Q: What does r2SCAN give for a pair made of Ga replacing Si and Mg replacing Si in α-quartz SiO2 in P3221 (in the q = -1 charge state)?
A: The partial charge q from Bader analysis of one O atom 3.1 Å away from the defect center, the higher in signed value of 2 types there is -1.48 e, the atoms-in-molecules (AIM) charge of one silicon atom 3.5 Å from the defect's center is 3.25 e, the atoms-in-molecules (AIM) charge of one oxygen atom 3.5 Å from the defect's center is -1.64 e, the atoms-in-molecules (AIM) charge of one silicon atom 3.8 Å from the defect's center is 3.25 e, the mean Bader charge per atom for 2 Si atoms lying 3.9 Å from the defect center is 3.25 e and the atoms-in-molecules (AIM) charge of one silicon atom 4.6 Å from the defect's center is 3.24 e.

Q: What does r2SCAN give for Al on Hf's site next to Ca on Hf's site in monoclinic HfO2 in P21/c (charge -3)?
A: The mean Bader charge per atom for 2 O atoms lying 3.1 Å from the defect center is -1.31 e, the Bader charge of one O atom 3.2 Å from the defect center (lower value of the 2 types at that distance) is -1.41 e, the partial charge q from Bader analysis of one O atom 3.2 Å away from the defect center, the higher in signed value of 2 types there is -1.29 e, the atoms-in-molecules (AIM) charge of one oxygen atom 3.4 Å from the defect's center is -1.30 e, the atoms-in-molecules (AIM) charge of one oxygen atom 3.5 Å from the defect's center is -1.43 e and the Bader charge of one O atom 3.9 Å from the defect center (lower value of the 2 types at that distance) is -1.41 e.

Q: What does r2SCAN give for a pair made of F replacing O and Y replacing La in A-La2O3 (+1 charge state, on the 6-fold coordinated O site (O–La = 2.73 Å))?
A: The atoms-in-molecules (AIM) charge of one oxygen atom 3.6 Å from the defect's center is -1.38 e, the mean Bader charge per atom for 2 La atoms lying 4.1 Å from the defect center is 2.09 e, the mean Bader charge per atom for 2 O atoms lying 4.2 Å from the defect center is -1.37 e, the atoms-in-molecules (AIM) charge of one lanthanum atom 4.3 Å from the defect's center is 2.09 e, the mean Bader charge per atom for 2 O atoms lying 5.0 Å from the defect center is -1.36 e and the atoms-in-molecules (AIM) charge of one lanthanum atom 5.1 Å from the defect's center is 2.09 e.

Task: estimate the r²SCAN on r²SCAN+rVV10 geometries result for an O atom (bonded to Mo, and to Zn of the surface; one of 2 alike) of intact adsorbed MoO2Cl2 on fluorinated wurtzite ZnO(10-10), with 11.9 F per nm² (coverage 0.75 per nm²) (remark: the surface is metastable, as it has a lower form; partly dissociated, with a bond stretched by over 18%; at best metastable, as a reacted form is lower; a bond of the surface opens).
Answer: net Bader charge of the oxygen atom in the ground state -0.90 e, Bader charge of O with the core hole (hole charge included) -0.61 e, change in adsorbate Bader electron population from the ground state to the core-hole state (overestimates electron transfer) 0.39 and CLS_max − CLS_min for O 1s over like atoms (initial state) 0.13 eV

Task: estimate the r2SCAN result for a pair made of Ca replacing Al and Y replacing Al in sapphire (Al2O3) (charge -1, atom: O with 2 Al at 1.79 to 1.90 Å, 1 Y at 2.04 Å and 1 Ca at 2.23 Å, 2.0 Å from the defect).
Answer: net Bader charge on O in the ground state -1.55 e and change in O Bader charge relative to the perfect crystal 0.12 e

Q: What does r²SCAN on r²SCAN+rVV10 geometries give for an O atom (in O3Ru; bonded to Ru, and to Si of the surface) of reacted RuO4 (split into O2Ru (on Ge and Si), O (on Si) and O (on Ge and Si)) on Si0.5Ge0.5(100) passivated with OH on the Si end and H on the Ge end of every dimer, switching sides from one dimer to the next in the row (at a coverage of 0.82/nm²) (remark: one random arrangement of the alloy; other products may be lower)?
A: The net Bader charge of the oxygen atom in the ground state is -1.31 e.

Task: estimate the r2SCAN result for an O atom (bonded to 3 Hf at 1.99 to 2.30 Å; 2.6 Å from the defect's centre; 4.4 Å into the monoclinic HfO2(010) from the electrode's outer plane) at interstitial H (4.2 Å into the monoclinic HfO2(010) from the electrode's outer plane) in a stack of TiN(001)/m-HfO2(010)/TiN(001) stack (remark: one small model of the interface; the stack has a lower, rebuilt form; includes a wider rearrangement of the stack; atoms move off their sites).
Answer: ground-state net Bader charge on the oxygen atom -1.35 e

Task: estimate the r2SCAN result for a pair made of P replacing Si and a Si-on-Hf antisite defect in zircon-type HfSiO4 (in the q = -1 charge state).
Answer: q_Bader(O) at 2.8 Å from the defect centre (mean of 2 atoms, higher-valued of 2 distinct sets there) -1.47 e, atoms-in-molecules (AIM) charge of one hafnium atom 2.8 Å from the defect's center 2.73 e, atoms-in-molecules (AIM) charge of one oxygen atom 2.9 Å from the defect's center -1.48 e, atoms-in-molecules (AIM) charge of one oxygen atom 3.0 Å from the defect's center -1.47 e, atoms-in-molecules (AIM) charge of one oxygen atom 3.1 Å from the defect's center -1.49 e and atoms-in-molecules (AIM) charge of one oxygen atom 3.7 Å from the defect's center -1.59 e

Q: What does r2SCAN give for a pair made of Ga replacing Hf and Ga replacing Hf in ordered Hf0.5Zr0.5O2 in Pc (-2 charge state, polar o-phase, Hf and Zr ordered on alternate (001) planes)?
A: The atoms-in-molecules (AIM) charge of one oxygen atom 4.9 Å from the defect's center is -1.31 e and the atoms-in-molecules (AIM) charge of one zirconium atom 5.3 Å from the defect's center is 2.66 e.

Q: What does r²SCAN on r²SCAN+rVV10 geometries give for an O atom (in C5H7O2; bonded to C, and to Si of the surface; one of 2 alike) of reacted acetylacetone (enol) (split into C5H7O2 (on C and Si) and H (on C)) on bare 4H-SiC(11-20) (coverage 0.93 per nm²) (remark: other products may be lower)?
A: The net Bader charge of the oxygen atom in the ground state is -1.41 e, the Bader charge of O with the core hole (hole charge included) is -0.81 e, the change in adsorbate Bader electron population from the ground state to the core-hole state (overestimates electron transfer) is 0.26 and the CLS_max − CLS_min for O 1s over like atoms (initial state) is 0.09 eV.

Task: estimate the r²SCAN on r²SCAN+rVV10 geometries result for an O atom (bonded to C and Si, and to Ti of the surface; O-C 1.41 Å, O-Si 1.83 Å, O-surface Ti 2.07 Å; one of 2 alike) of intact adsorbed Si(nPr)(OMe)3 on bare TiN(100) (coverage 0.56 per nm²).
Answer: net Bader charge of the oxygen atom in the ground state -1.35 e and CLS_max − CLS_min for O 1s over like atoms (initial state) 0.10 eV

Q: What does r²SCAN on r²SCAN+rVV10 geometries give for a surface O atom (bonded to Mo of the adsorbate; 3.4 Å above the adsorbate-free surface's top heavy atom) beside reacted MoF6 (split into F5MoO (with O from the slab, on In) and F (on In)) on uncovered (111) face of In2O3 in its bixbyite form (at a coverage of 0.56/nm²) (remark: other products may be lower)?
A: The net Bader charge of the oxygen atom in the ground state is -0.68 e.

Q: What does r²SCAN on r²SCAN+rVV10 geometries give for a surface O atom (bonded to H, and to C of the adsorbate; 1.3 Å above the adsorbate-free surface's top heavy atom) beside reacted CF2 (split into CHFO (with OH from the slab, on Zr) and F (on Zr)) on hydroxylated monoclinic ZrO2(-111), with 4.5 bridging OH per nm² (coverage 0.75 per nm²) (remark: other products may be lower)?
A: The net Bader charge of the oxygen atom in the ground state is -1.23 e.

Task: estimate the r2SCAN result for vanadium replacing Ti in tetragonal SrTiO3 in I4/mcm (charge +1, atom: O with 1 V at 1.79 Å, 1 Ti at 2.15 Å and 4 Sr at 2.70 to 2.85 Å, 1.8 Å from the defect).
Answer: net Bader charge on O in the ground state -1.18 e and change in O Bader charge relative to the perfect crystal 0.13 e

Q: What does r2SCAN give for an interstitial O atom in NbB2 in P6/mmm (most stable position, O coordination: 2 B) (remark: the real crystal is probably full of vacancies, unlike this ideal one)?
A: The O Bader charge is -1.70 e and the oxygen atomic volume V from Bader partitioning is 8.3 Å^3.

Q: What does r2SCAN give for a pair made of La replacing Zr and an O monovacancy in ZrSiO4 in I41/amd (in the q = -1 charge state) (remark: the vacancy's electrons may be shared out unevenly)?
A: The atoms-in-molecules (AIM) charge of one oxygen atom 2.3 Å from the defect's center is -1.51 e, the atoms-in-molecules (AIM) charge of one silicon atom 2.4 Å from the defect's center is 1.88 e, the mean Bader charge per atom for 2 O atoms lying 2.5 Å from the defect center is -1.50 e, the mean Bader charge per atom for 2 O atoms lying 2.6 Å from the defect center is -1.49 e, the atoms-in-molecules (AIM) charge of one zirconium atom 2.9 Å from the defect's center is 2.63 e and the atoms-in-molecules (AIM) charge of one silicon atom 3.0 Å from the defect's center is 3.19 e.